Calculated properties

At the r²SCAN + SOC level, electrons in SrWN3 (P1) (remark: The undoped crystal's own electrons and holes change the coefficient by 10 μV/K or more up to 10¹⁸ per cm³ at 900 K, and the second set's often at heavier doping and lower temperature too. Those values hang on the gap, and on giving electrons and holes the same relaxation time. r2SCAN usually makes a gap too narrow. HSE06 gives these bands a gap of 1.92 eV) shows a thermopower S with 1e+18 carriers/cm³ at 300 K of -594 uV/K, a thermopower S with 1e+19 carriers/cm³ at 300 K of -397 uV/K, a thermopower S with 1e+20 carriers/cm³ at 300 K of -208 uV/K and a thermopower S with 1e+21 carriers/cm³ at 300 K of -59 uV/K. At the r²SCAN + SOC level, n-type conduction in Al3AsTe3 (Cm, #8) (remark: The undoped crystal's own electrons and holes change the coefficient by 10 μV/K or more up to 10¹⁸ per cm³ at 900 K, and the second set's often at heavier doping and lower temperature too. Those values hang on the gap, and on giving electrons and holes the same relaxation time. r2SCAN usually makes a gap too narrow. HSE06 gives these bands a gap of 1.13 eV) shows a thermopower S with 1e+18 carriers/cm³ at 300 K of -470 uV/K, a thermopower S with 1e+19 carriers/cm³ at 300 K of -276 uV/K, a thermopower S with 1e+20 carriers/cm³ at 300 K of -113 uV/K and a thermopower S with 1e+21 carriers/cm³ at 300 K of -38 uV/K. According to r²SCAN + SOC, hole carriers in La2ScRhO6 (lanthanum scandium rhodium oxide) (P21/c, #14) (remark: The holes are so heavy that they may hop rather than move in bands, which the calculation assumes) has a thermopower S with 1e+18 carriers/cm³ at 300 K of 708 uV/K, a thermopower S with 1e+19 carriers/cm³ at 300 K of 510 uV/K, a thermopower S with 1e+20 carriers/cm³ at 300 K of 316 uV/K and a thermopower S with 1e+21 carriers/cm³ at 300 K of 144 uV/K. According to HSE06 + SOC, holes in Ca3SnTe4 (P4/mmm) has a thermopower S with 1e+18 carriers/cm³ at 300 K of 391 uV/K, a thermopower S with 1e+19 carriers/cm³ at 300 K of 195 uV/K and a thermopower S with 1e+20 carriers/cm³ at 300 K of 39 uV/K. At the r²SCAN + SOC level, electrons in InSbS4 (P2/m) (remark: The undoped crystal's own electrons and holes change the coefficient by 10 μV/K or more up to 10¹⁸ per cm³ at 600 K and up to 10¹⁹ at 900 K, and the second set's often at heavier doping and lower temperature too. Those values hang on the gap, and on giving electrons and holes the same relaxation time. r2SCAN usually makes a gap too narrow. HSE06 gives these bands a gap of 1.13 eV) shows a thermopower S with 1e+18 carriers/cm³ at 300 K of -487 uV/K, a thermopower S with 1e+19 carriers/cm³ at 300 K of -291 uV/K, a thermopower S with 1e+20 carriers/cm³ at 300 K of -111 uV/K and a thermopower S with 1e+21 carriers/cm³ at 300 K of -34 uV/K. At the r²SCAN + SOC level, hole carriers in SrYAuSe3 (strontium yttrium gold selenide) (P21/m, #11) (remark: The undoped crystal's own electrons and holes change the coefficient by 10 μV/K or more up to 10¹⁹ per cm³ at 600 K and up to 10¹⁹ at 900 K, and the second set's often at heavier doping and lower temperature too. Those values, of which some even have their sign reversed, hang on the gap, and on giving electrons and holes the same relaxation time. r2SCAN usually makes a gap too narrow. HSE06 gives these bands a gap of 0.91 eV) shows a thermopower S with 1e+18 carriers/cm³ at 300 K of 512 uV/K, a thermopower S with 1e+19 carriers/cm³ at 300 K of 316 uV/K, a thermopower S with 1e+20 carriers/cm³ at 300 K of 138 uV/K and a thermopower S with 1e+21 carriers/cm³ at 300 K of 17 uV/K. At the r²SCAN + SOC level, n-type conduction in AuAsO4 (C2/c, #15) shows a thermopower S with 1e+18 carriers/cm³ at 300 K of -710 uV/K, a thermopower S with 1e+19 carriers/cm³ at 300 K of -512 uV/K, a thermopower S with 1e+20 carriers/cm³ at 300 K of -319 uV/K and a thermopower S with 1e+21 carriers/cm³ at 300 K of -155 uV/K. According to r²SCAN + SOC, hole carriers in LiHC2O2 (P-1, #2) has a thermopower S with 1e+18 carriers/cm³ at 300 K of 766 uV/K, a thermopower S with 1e+19 carriers/cm³ at 300 K of 568 uV/K, a thermopower S with 1e+20 carriers/cm³ at 300 K of 371 uV/K and a thermopower S with 1e+21 carriers/cm³ at 300 K of 185 uV/K. According to HSE06 + SOC, hole carriers in Au3AsS3 (R3c, #161) has a thermopower S with 1e+18 carriers/cm³ at 300 K of 514 uV/K, a thermopower S with 1e+19 carriers/cm³ at 300 K of 318 uV/K, a thermopower S with 1e+20 carriers/cm³ at 300 K of 146 uV/K and a thermopower S with 1e+21 carriers/cm³ at 300 K of 64 uV/K. According to HSE06 + SOC, n-type conduction in SiB3 (Imma, #74) has a thermopower S with 1e+18 carriers/cm³ at 300 K of -519 uV/K, a thermopower S with 1e+19 carriers/cm³ at 300 K of -323 uV/K, a thermopower S with 1e+20 carriers/cm³ at 300 K of -148 uV/K and a thermopower S with 1e+21 carriers/cm³ at 300 K of -34 uV/K. According to r²SCAN + SOC, hole carriers in AgCuAl2Te4 (silver copper aluminum telluride) (I-42m, #121) (remark: The undoped crystal's own electrons and holes change the coefficient by 10 μV/K or more up to 10¹⁸ per cm³ at 900 K, and the second set's often at heavier doping and lower temperature too. Those values hang on the gap, and on giving electrons and holes the same relaxation time. r2SCAN usually makes a gap too narrow. HSE06 gives these bands a gap of 1.30 eV) has a thermopower S with 1e+18 carriers/cm³ at 300 K of 383 uV/K, a thermopower S with 1e+19 carriers/cm³ at 300 K of 212 uV/K, a thermopower S with 1e+20 carriers/cm³ at 300 K of 112 uV/K and a thermopower S with 1e+21 carriers/cm³ at 300 K of 43 uV/K. At the r²SCAN + SOC level, n-type conduction in MgBa3Si2O8 (P-3, #147) shows a thermopower S with 1e+18 carriers/cm³ at 300 K of -578 uV/K, a thermopower S with 1e+19 carriers/cm³ at 300 K of -381 uV/K, a thermopower S with 1e+20 carriers/cm³ at 300 K of -194 uV/K and a thermopower S with 1e+21 carriers/cm³ at 300 K of -61 uV/K.